Formula; Space group; Functional; Electron effective mass [m_0]
Sn2PtS4Se2; C2/m; HSE06+D3(BJ); 0.35